InGaZnO4 (amorphous, low density, 5.53 g/cm³), Zn atom (bonded to 4 O; 3.12 Å from the defect) at an O vacancy (charge 0; the missing O was bonded to 2 In and 2 Zn; nearest metals In at 1.6 Å, In at 1.9 Å, Zn at 2.4 Å, Zn at 3.1 Å and Ga at 3.6 Å) / r²SCAN (remark: such values missed their lab check; a learned potential made the glass; the sign means little, as η is near 1) / QCC C_Q for Zn-67 -25.4 MHz / EFG asymmetry parameter η 0.94
amorphous SiO2 with 4.1×10¹⁴ OH/cm², isopropoxodimethylaluminium adsorbed, lateral cell area: 1.45 nm² / HSE06-D3(BJ)//r2SCAN+rVV10 (remark: not checked against measurements; one patch of a glass that a learned potential made; the reference surface relaxed to a lower form; the slab has a lower form) / molecular E_ads, negative for exothermic adsorption -1.81 eV